{"formula": "gaseous AlH(NH2)⁻", "case": "singlet, anion of: amidohydridoaluminium", "xc": "ωB97X-D3(BJ)", "zero-point energy [eV]": 0.806, "lowest harmonic wavenumber [cm-1]": 319, "highest harmonic wavenumber [cm-1]": 3664}